{"formula": "bare 2×1-reconstructed diamond(100), dimers symmetric, following chlorine adsorption to 11.9 × 10¹⁴ cm⁻²", "case": "reaction HCl(g) → Cl(surface) + 1/2 H2(g), 1.01 nm² cell", "xc": "RPBE//r²SCAN+rVV10", "remark": "r2SCAN+rVV10 missed its lab check on metals; r2SCAN+rVV10's magnetism here may be an artefact", "mean reaction energy between zero coverage and this coverage [eV]": 0.20}
{"formula": "tetragonal SrTiO3(001) with a TiO2 top layer, originally bare, after O-to-Br substitution of 5.0 O per nm² at 2 Br per replaced O", "case": "reaction O(surface) + Br2(g) → 2 Br(surface) + 1/2 O2(g), 1.21 nm² cell", "xc": "HSE06//r²SCAN+rVV10", "remark": "not checked against measurements; a rebuilt layer, which a real surface needn't reach", "mean reaction energy between zero coverage and this coverage [eV]": 0.26}
{"formula": "F-covered HfN(100) at a coverage of 4.9 F atoms/nm², starting from the clean surface", "case": "reaction F(g) → F(surface), 0.81 nm² cell", "xc": "RPBE//r²SCAN+rVV10", "remark": "not checked against measurements; r2SCAN+rVV10's magnetism here may be an artefact", "mean reaction energy between zero coverage and this coverage [eV]": -5.90}
{"formula": "rearranged configuration of a-Al2O3 with surface OH after HF adsorption at 5.4 molecules/nm²", "case": "reaction HF(g) → HF(surface, split or whole), 1.11 nm² cell", "xc": "RPBE//r²SCAN+rVV10", "remark": "not checked against measurements; a rebuilt layer, which a real surface needn't reach; one patch of a glass that a learned potential made", "mean reaction energy between 3.6 nm⁻² and this coverage [eV]": -0.13}
{"formula": "initially bare GaAs(110), after adsorbing 4.4 F per nm²", "case": "reaction F(g) → F(surface), 1.35 nm² cell", "xc": "RPBE//r²SCAN+rVV10", "remark": "r2SCAN+rVV10 missed its lab check on metals; a rebuilt layer, which a real surface needn't reach", "mean reaction energy between zero coverage and this coverage [eV]": -4.06}
{"formula": "hydroxylated m-ZrO2 (001) surface, bridging OH density 7.5 nm⁻², following replacement of 5.6 OH nm⁻² by Br", "case": "reaction OH(surface) + HBr(g) → Br(surface) + H2O(g), 1.07 nm² cell", "xc": "HSE06//r²SCAN+rVV10", "remark": "not checked against measurements", "mean reaction energy between zero coverage and this coverage [eV]": 0.05, "mean reaction energy between 3.7 nm⁻² and this coverage [eV]": 0.16}
{"formula": "Cl adsorbed on clean Ge(100)-p(2×2) with tilted dimers, 7.8 atoms/nm²", "case": "reaction 1/2 Cl2(g) → Cl(surface), 1.28 nm² cell", "xc": "RPBE//r²SCAN+rVV10", "remark": "r2SCAN+rVV10 missed its lab check on metals; a rebuilt layer, which a real surface needn't reach", "mean reaction energy between zero coverage and this coverage [eV]": -1.50, "mean reaction energy between 6.2 nm⁻² and this coverage [eV]": -0.56}
{"formula": "initially adsorbate-free p(2×2) buckled-dimer Si0.5Ge0.5(100), bearing 9.8 adsorbed Cl atoms per nm²", "case": "reaction 1/2 Cl2(g) → Cl(surface), 1.23 nm² cell", "xc": "rev-vdW-DF2//r²SCAN+rVV10", "remark": "r2SCAN+rVV10 missed its lab check on metals; a rebuilt layer, which a real surface needn't reach; one random arrangement of the alloy", "mean reaction energy between zero coverage and this coverage [eV]": -2.05, "mean reaction energy between 8.2 nm⁻² and this coverage [eV]": -1.67}
{"formula": "Br-covered Pd(111) at a coverage of 7.6 Br atoms/nm², starting from the clean surface", "case": "reaction Br(g) → Br(surface), 0.79 nm² cell", "xc": "r²SCAN+rVV10", "remark": "this method missed its lab check; a rebuilt layer, which a real surface needn't reach; its electronic state is in doubt; r2SCAN+rVV10's magnetism here may be an artefact", "mean reaction energy between zero coverage and this coverage [eV]": -2.75}
{"formula": "I-covered W(110) at a coverage of 4.7 I atoms/nm², starting from the clean surface", "case": "reaction I(g) → I(surface), 0.85 nm² cell", "xc": "RPBE//r²SCAN+rVV10", "remark": "r2SCAN+rVV10 missed its lab check", "mean reaction energy between zero coverage and this coverage [eV]": -2.90}
{"formula": "reconstructed fluorinated h-La2O3(0001) with F, after substitution of 3.3 O nm⁻² by 2 F apiece", "case": "reaction O(surface) + 2 HF(g) → 2 F(surface) + H2O(g), 1.20 nm² cell", "xc": "rev-vdW-DF2//r²SCAN+rVV10", "remark": "not checked against measurements; a rebuilt layer, which a real surface needn't reach; the slab may be too thin", "mean reaction energy between zero coverage and this coverage [eV]": -2.12, "mean reaction energy between 2.5 nm⁻² and this coverage [eV]": -2.35}
{"formula": "restructured clean β-Si3N4(0001) after a surface hydrogen uptake of 4.0 atoms nm⁻²", "case": "reaction 1/2 H2(g) → H(surface), 1.50 nm² cell", "xc": "r²SCAN+rVV10", "remark": "not checked against measurements; its edge-sharing tetrahedra may be unusually reactive", "mean reaction energy between zero coverage and this coverage [eV]": -1.43, "mean reaction energy between 2.7 nm⁻² and this coverage [eV]": -1.43}
{"formula": "Cl-covered Au(100) at a coverage of 8.9 Cl atoms/nm², starting from the clean surface", "case": "reaction Cl(g) → Cl(surface), 1.34 nm² cell", "xc": "RPBE//r²SCAN+rVV10", "remark": "r2SCAN+rVV10 missed its lab check; a rebuilt layer, which a real surface needn't reach", "mean reaction energy between zero coverage and this coverage [eV]": -1.81}
{"formula": "clean CoSi2(111) (Si-Co-Si trilayer at the surface) after uptake of 8.2 I/nm²", "case": "reaction HI(g) → I(surface) + 1/2 H2(g), 1.10 nm² cell", "xc": "rev-vdW-DF2//r²SCAN+rVV10", "remark": "not checked against measurements", "mean reaction energy between zero coverage and this coverage [eV]": -1.19}
{"formula": "rearranged fluorinated wurtzite ZnO(10-10) with surface F, after 2.2 O/nm² are each replaced by 2 F", "case": "reaction O(surface) + 2 HF(g) → 2 F(surface) + H2O(g), 1.34 nm² cell", "xc": "r²SCAN+rVV10", "remark": "not checked against measurements; a rebuilt layer, which a real surface needn't reach", "mean reaction energy between zero coverage and this coverage [eV]": -1.16}
{"formula": "α-quartz SiO2(0001) slab with 9.7 F per nm², in which 4.2 O per nm² had each been exchanged for 2 F", "case": "reaction O(surface) + 2 HF(g) → 2 F(surface) + H2O(g), 1.44 nm² cell", "xc": "rev-vdW-DF2//r²SCAN+rVV10", "remark": "not checked against measurements", "mean reaction energy between zero coverage and this coverage [eV]": -0.73, "mean reaction energy between 2.8 nm⁻² and this coverage [eV]": -0.78}
{"formula": "S-covered Rh(111) at a coverage of 16.1 S atoms/nm², starting from the clean surface", "case": "reaction S(g) → S(surface), 0.75 nm² cell", "xc": "r²SCAN+rVV10", "remark": "this method missed its lab check; a rebuilt layer, which a real surface needn't reach; r2SCAN+rVV10's magnetism here may be an artefact", "mean reaction energy between zero coverage and this coverage [eV]": -4.53}
{"formula": "initially clean rutile SnO2(110) with 4.7 O atoms per nm² each replaced by 2 F atoms", "case": "reaction O(surface) + 2 HF(g) → 2 F(surface) + H2O(g), 1.29 nm² cell", "xc": "HSE06//r²SCAN+rVV10", "remark": "not checked against measurements; sensitive to the slab's thickness", "mean reaction energy between zero coverage and this coverage [eV]": -1.54, "mean reaction energy between 3.1 nm⁻² and this coverage [eV]": -1.15}
{"formula": "initially bare (100) surface of NbN after N→O exchange of 5.2 per nm²", "case": "reaction N(surface) + H2O(g) + 1/2 H2(g) → O(surface) + NH3(g), 0.78 nm² cell", "xc": "r²SCAN+rVV10", "remark": "not checked against measurements; the slab may be too thin", "mean reaction energy between zero coverage and this coverage [eV]": -0.48, "mean reaction energy between 2.6 nm⁻² and this coverage [eV]": -0.61}
{"formula": "initially clean monoclinic WO3(001) with 3.7 HBr per nm² adsorbed", "case": "reaction HBr(g) → HBr(surface, split or whole), 1.08 nm² cell", "xc": "HSE06//r²SCAN+rVV10", "remark": "not checked against measurements", "mean reaction energy between zero coverage and this coverage [eV]": -0.48, "mean reaction energy between 2.8 nm⁻² and this coverage [eV]": -0.44}
{"formula": "initially bare α-MoO3(010), after adsorbing 3.1 HCl per nm²", "case": "reaction HCl(g) → HCl(surface, split or whole), 1.29 nm² cell", "xc": "r²SCAN+rVV10", "remark": "not checked against measurements; a rebuilt layer, which a real surface needn't reach; the slab may be too thin", "mean reaction energy between zero coverage and this coverage [eV]": -0.35, "mean reaction energy between 1.5 nm⁻² and this coverage [eV]": -0.47}
{"formula": "Br-covered Al(100) at a coverage of 6.3 Br atoms/nm², starting from the clean surface", "case": "reaction HBr(g) → Br(surface) + 1/2 H2(g), 1.27 nm² cell", "xc": "r²SCAN+rVV10", "remark": "this method missed its lab check; a rebuilt layer, which a real surface needn't reach", "mean reaction energy between zero coverage and this coverage [eV]": -1.51}
{"formula": "O-covered Nb(110) at a coverage of 4.3 O atoms/nm², starting from the clean surface", "case": "reaction 1/2 O2(g) → O(surface), 0.92 nm² cell", "xc": "r²SCAN+rVV10", "remark": "this method missed its lab check", "mean reaction energy between zero coverage and this coverage [eV]": -5.24, "mean reaction energy between 3.3 nm⁻² and this coverage [eV]": -5.19}
{"formula": "rearranged bare-surface C54-TiSi2(001) with 15.3 S atoms per nm² adsorbed", "case": "reaction 1/2 S2(g) → S(surface), 1.57 nm² cell", "xc": "rev-vdW-DF2//r²SCAN+rVV10", "remark": "not checked against measurements; a rebuilt layer, which a real surface needn't reach", "mean reaction energy between zero coverage and this coverage [eV]": -2.03, "mean reaction energy between 11.5 nm⁻² and this coverage [eV]": -1.71}
{"formula": "H-covered Mo(100) at a coverage of 1.3 H atoms/nm², starting from the clean surface", "case": "reaction 1/2 H2(g) → H(surface), 0.79 nm² cell", "xc": "r²SCAN+rVV10", "remark": "this method missed its lab check; r2SCAN+rVV10's magnetism here may be an artefact", "mean reaction energy between zero coverage and this coverage [eV]": -0.83}
{"formula": "GaN(0001), with three F for every four top Ga atoms, after replacing 5.7 N per nm² by 3 F each", "case": "reaction N(surface) + 3 HF(g) → 3 F(surface) + NH3(g), 1.05 nm² cell", "xc": "r²SCAN+rVV10", "remark": "not checked against measurements; a rebuilt layer, which a real surface needn't reach; the polar slab has an unscreened field", "mean reaction energy between zero coverage and this coverage [eV]": -2.64, "mean reaction energy between 3.8 nm⁻² and this coverage [eV]": -2.01}
{"formula": "initially bare Si(111), with adatoms and rest atoms (2×2), after adsorbing 5.2 I per nm²", "case": "reaction I(g) → I(surface), 1.53 nm² cell", "xc": "r²SCAN+rVV10", "remark": "this method missed its lab check on metals; a rebuilt layer, which a real surface needn't reach", "mean reaction energy between zero coverage and this coverage [eV]": -3.00}